Simulation summary

crystal	space group	system	functional	result
Mo1 Rh3 Ru3 Ta1	P6̄m2	-	PET-OMAD-S (machine-learned potential)	volume 14 Å³ per atom
Al7 As2 Sb5	R3m	-1% axial strain in the [112̄0] direction	PBEsol	ΔE vs. the undeformed cell 0.714 meV per atom; tension-positive uniaxial stress -0.841 GPa